amorphous In-Ga-O with In:Ga = 1:1, O atom (bonded to 1 In and 2 Ga at 1.86 to 2.33 Å), defect-free, quenched sample 6 by DFT-r2SCAN (remark: such values missed their lab check; a learned potential made the glass) -> C_Q (e²qQ/h) of ¹⁷O 5.10 MHz, EFG tensor asymmetry 0.45
α-cristobalite SiO2(101) with 4.9 single silanols per nm², reaction Ge-O-H* + LaCp3 → Ge-O-La(C5H5)2* + CpH (next cycle's ligand exchange; following O-H* + GeCl4 → O-GeCl3* + HCl and then O-GeCl3* + H2O → O-GeCl2(OH)* + HCl and then O-GeCl2(OH)* + H2O → O-GeCl(OH)2* + HCl and then O-GeCl(OH)2* + H2O → O-Ge(OH)3* + HCl; the grafted Ge is bonded to one O of the surface), 1.63 nm² cell by HSE06-D3(BJ)//r2SCAN+rVV10 with a ωB97M-V cluster correction (remark: not checked against measurements) -> energy change on reactant adsorption (adsorbed minus separated) -1.55 eV, reaction energy after byproduct desorption, relative to the separated reactants -0.50 eV, E(adsorbed products before desorption) − E(separated reactants) -1.27 eV, desorption energy E_des of the gaseous product 0.77 eV
reaction Ru(acac)2(CO)₂* → Ru(CH₃C(O)CHC(CH₂)O)(acac)(CO)₂* + H* on Ru(0001) precovered with 5.7 NH per nm², 1.59 nm² cell, acac: acetylacetonate by harmonic transition-state theory on RPBE//rev-vdW-DF2 (remark: may be too fast, as any rise to the separated fragments isn't counted; the reactant is unbound in this method, so this means little) -> base-10 logarithm of the forward reaction rate constant in s⁻¹ at 200 °C 10.7, base-10 logarithm of the forward reaction rate constant in s⁻¹ at 300 °C 11.1, base-10 logarithm of the forward reaction rate constant in s⁻¹ at 400 °C 11.3
OH-terminated amorphous InGaZnO₄ (6.9 OH nm⁻²), band of the torsion of OH bonded to Ga (one mode per cell) at the reacting site before the step O-ZrCl3* + H2O → O-ZrCl2(OH)* + HCl (earlier: ZrCl4 binds at O-H and loses Cl as HCl), 1.2 nm² cell by rev-vdW-DF2 (remark: not checked against measurements; one small patch, and a learned potential made the glass; other bonds also changed, which the equation doesn't show) -> IR band intensity per simulation cell (electric field along the surface normal) 9.5 km/mol
reaction TiBr₄* + SiH₃* → TiBr₃* + SiH₃Br* on Si/Ti-terminated C54-TiSi₂(131) (axes a < b < c) by rev-vdW-DF2 (remark: this method missed its lab check; a lower path, on which other bonds change too, may exist) -> energy barrier measured from the isolated adsorbed reactants 1.06 eV
Si–O bond cleavage by H₃PO₄ in the low-k organosilicate cluster model Si(CH₃)F₂-OSiH₃ in aqueous solution, 3 further explicit waters, etchant at 1 mol/L, associative path by ωB97M-V/SMD//B3LYP-D4 (remark: this method missed its lab check) -> maximum Gibbs energy rise from the reactants or any minimum to a later transition state at 25 °C 68.4 kJ/mol, log10 of the pseudo-first-order Eyring rate constant per bond in s⁻¹ at 25 °C and 1 mol/L etchant 0.8, log_10 of the second-order transition-state theory rate constant per bond in M⁻¹ s⁻¹ (25 °C, dilute limit) 0.8
Sn_Hf substitutional defect in amorphous Hf₄₁Si₁₁N₄₈, mean over sites by RPBE on r2SCAN geometries (remark: not checked against measurements; a learned potential made the glass) -> substitution energy with bulk Sn and bulk Hf as reference states 3.93 eV
MoP [P-6m2], dissolved K, rich limits set by the pure elements or spontaneous vacancies, ignoring other compounds by PBEsol on r2SCAN geometries (remark: the same calculation in r2SCAN missed its lab check; this route is in doubt) -> equilibrium activation energy for diffusion by the Mo vacancy mechanism, relative to its most stable site (Mo-rich limit) 6.07 eV, Q (V_Mo mechanism, equilibrium, P-rich, from the most stable site) 4.54 eV
the gas-phase ion-pair formation e⁻ + Rh(NMe2)2 → Rh(NMe2)⁻ + NMe2⁺ (rearranged) + e⁻ by ωB97M-V//ωB97X-D3(BJ) (remark: not checked against measurements; spin-contaminated) -> thermochemical onset at 0 K 7.65 eV
solid V(C10H21O)3O (C10H21O has SMILES CC(C)(C)C(C)([O-])C(C)(C)C), molecular crystal, space group C2/c, 4 formula units per primitive cell, an ordered model of a disordered crystal by rev-vdW-DF2 -> ⟨V–O⟩ 1.730 angstrom, minimum intermolecular O–H distance 2.49 angstrom, minimum intermolecular C–H distance 2.79 angstrom, shortest nonbonded H...H distance between molecules 2.24 angstrom
adsorbed Mg monomer at a type-B step (triangular microfacet) on Hf(0001) by DFT-PBEsol -> d(Hf)_min at the bottom of the step 3.03 angstrom, unsigned Hirshfeld atomic spin moment at the foot of the step 0.00 μB
In4 cluster adsorbed on clean TaC(100), unreacted with the surface by r2SCAN+rVV10 (remark: this method missed its lab check) -> heaped or upright form energy, taken relative to the flat-lying form 1.23 eV
Zn2SnO4 [P4122], Al on Sn's site by DFT-r2SCAN -> Q_Bader(Al), q = +1 2.59 e, Q_Bader(Al), q = 0 2.59 e, Q_Bader(Al), q = -1 2.59 e
aqueous oxidation of the Si-Si bond of SiF3-SiF3 (a cluster model of silicon) by peracetic acid, 3 further explicit waters, etchant at 1 mol/L, multistep oxidation by r2SCAN-D4/SMD//B3LYP-D4 (remark: this method missed its lab check; in ωB97M-V/SMD it lies below a neighboring minimum, so is no barrier from that side) -> ΔG(separated reactants → H-transfer TS3) at 25 °C -12.9 kJ/mol
amorphous form of Ga₂O₃, O atom (bonded to 3 Ga at 1.83 to 2.01 Å) (the 2nd highest in coupling of 5 such), defect-free, quenched sample 6 by DFT-r2SCAN (remark: such values missed their lab check; a learned potential made the glass) -> C_Q (e²qQ/h) of ¹⁷O 6.28 MHz, EFG tensor asymmetry 0.33
w-Al₀.₆₇Sc₀.₃₃N(0001) capacitor (Pt(111) electrodes, shorted, V = 0), 8 cation planes thick, ordered alloy with zigzag chains of the rarer cation, fcc Pt strained to fit the film, abrupt single-domain model, with Ru in place of the metal of the electrode's first plane at its top interface, polarized toward the top interface by TASK on r2SCAN+rVV10 geometries (remark: not checked against measurements) -> out-of-plane electric field in the film (negative when opposite to the polarization) -0.2 MV/cm